Formula & Space group & Case & Method & Remark & Conduction band minimum below the vacuum level [eV] \\
\hline
BeZn₂SSe₂ (100) & Imm2, orthorhombic & 3.8 Å slab & hybrid DFT (HSE06) & - & 2.64 \\
ordered In₀.₄Al₀.₆P₀.₈Sb₀.₂ (010) & Cm, monoclinic & 6.1 Å slab & HISS & - & 4.73 \\
In₂ZrI₆ & R3̄, rhombohedral & 2D sheet, 1L & hybrid DFT (HSE06) & - & 3.92 \\
In₅NP₂Sb₂ (112̄0) & R3m, rhombohedral & 8.4 Å slab & hybrid DFT (HSE06) & - & 4.26 \\
Ag₂HfCl₆ & P3̄1m, trigonal & 2D sheet, 3L & HISS+SOC & doubtful: the cell may not be fully relaxed & 3.72 \\
wurtzite-derived Mg₂SbN₃ (100) & - & 5.1 Å slab & DFT (r2SCAN) & - & 3.09 \\
Ca₂BN₂F (001) & Pnma, orthorhombic & 14.9 Å slab & DFT (r2SCAN) & - & 1.79 \\
ordered In₀.₂Ga₀.₈As (010) & Cm, monoclinic & 4.1 Å slab & DFT (r2SCAN) & - & 3.56 \\
HfPt₂S₆ & R3̄, rhombohedral & 2D sheet, 1L & rVV10 & - & 4.84 \\
Cs₂RhF₄Cl₂ (100) & I4/mmm, tetragonal & 3.5 Å slab & DFT (r2SCAN) & - & 5.73 \\
RbTlS (110) & C2/m, monoclinic & 16.8 Å slab & DFT (LDA) & - & 2.29 \\
RbSbO₂ (001) & C2/c, monoclinic & 4.7 Å slab & hybrid DFT (HSE06) & - & 1.43 \\
CsGaH4 & Pnma & (100) surface, 14.8 Å film & HISS+SOC & - & 0.98 \\
IrSiTe (100) & P2₁/c, monoclinic & 5.8 Å slab & HSEsol & - & 5.17 \\
In2SeS & Pmn21 & (110) surface, 3.8 Å film & PBEsol+D3(BJ) & - & 4.64 \\
RuTlF₆ (112̄0) & R3̄m, rhombohedral & 3.8 Å slab & DFT-PBEsol & - & 6.43 \\
HgPb2Br4 & C2/m & (110) surface, 8.4 Å film & hybrid DFT (HSE06) & - & 3.11 \\
PbSn2Te3 & Immm & (010) surface, 12.7 Å film & HISS+SOC & - & 3.85 \\
Y₃PSb₂ (100) & I4/mmm, tetragonal & 4.2 Å slab & WC & - & 3.53 \\
ordered In₀.₄Al₀.₆P₀.₄As₀.₆ (100) & C2, monoclinic & 9.1 Å slab & HISS & - & 3.33 \\
Si2CGe & Fmm2 & (100) surface, 7.0 Å film & hybrid DFT (HSE06) & - & 4.05 \\
ScBiS₃ (100) & P2₁/m, monoclinic & 18.3 Å slab & BEEF-vdW & - & 6.11 \\
fluorite-type radium fluoride (110) & - & 9.0 Å slab & HISS & - & 0.63 \\
hexagonal lithium iodate (101̄0) & - & 14.0 Å slab & vdW-DF-C09 & - & 2.91 \\
CaSn₂Te₃ (112̄0) & P3̄m1, trigonal & 6.7 Å slab & hybrid DFT (HSE06) & - & 3.93 \\
CaThI₆ & C2/m, monoclinic & 2D sheet, 1L & DFT (r2SCAN) & - & 3.42 \\
MgZnSe2 & Pmc21 & (010) surface, 7.1 Å film & HSEsol & - & 3.33 \\
alpha-yttrium fluorosulfide (100) & - & 20.5 Å slab & DFT (r2SCAN) & - & 3.85 \\
NaSnF₂Cl (010) & P2₁/m, monoclinic & 9.9 Å slab & DFT (r2SCAN) & - & 1.74 \\
RbHgF2Br & P21/m & (010) surface, 7.3 Å film & HSE12s & - & 3.19 \\
RuCoPbO6 & P312 & (11-20) surface, 10.1 Å film & DFT (r2SCAN) & doubtful & 6.08 \\
ordered Mg₀.₂Hg₀.₈Se₀.₂Te₀.₈ (010) & Imm2, orthorhombic & 9.1 Å slab & mBEEF & - & 4.69 \\